Calculated properties

Within r2SCAN+rVV10, CoCp(CO)2 adsorbed on Si(111), with one CH3 on each top Si atom (coverage 0.87 per nm², intact) is found to have a shortest nonbonded distance from adsorbate O to surface H of 2.75 Å, a largest change in Co-C bond length on adsorption of -0.040 Å and a largest change in C-C bond length on adsorption of -0.036 Å.